DFT results

Cs2IrCl4Br2 (I4/mmm) by DFT (PBEsol) -> average DOS within approximately ±0.2 eV of the Fermi level 0.809 states/eV per atom, spin polarization around the Fermi energy -70.19 %, largest on-site spin moment 0.531 μB
Ti5Nb (Amm2) by DFT (PBEsol) -> average DOS within approximately ±0.2 eV of the Fermi level 1.362 states/eV per atom
karrooite (MgTi2O5) (Cmcm), V substituting for Mg, 1 in 6 by r²SCAN+D3(BJ)-ATM -> ΔE_sub 1.5 eV
Fe2Al3Si (Fd-3m), Au substitutional on Fe, site fraction 1/8 by mTASK (remark: doubtful) -> spin polarization around the Fermi energy 1.73 %, largest on-site spin moment 2.069 μB
InGa3TeSe3 (Cm), sheet, 2 layers by r²SCAN+D3(BJ) (remark: doubtful) -> conduction band minimum below the vacuum level 4.2 eV
ordered Sc0.375Ga0.25Al0.375N (P3m1), neutral Ga-site vacancy (site 1 of 2), 64-atom supercell by r²SCAN+D3(BJ)-ATM -> M_tot per cell 3 μB, largest on-site spin moment 0.658 μB
Zr4AlC3 (P63/mmc), neutral C vacancy (site 2 of 2), 48-atom cell by r2SCAN meta-GGA -> average DOS within approximately ±0.4 eV of the Fermi level 0.292 states/eV per atom
ScAl2GaO6 (R3) by DFT (PBEsol) -> mean atomic volume 10 A^3/atom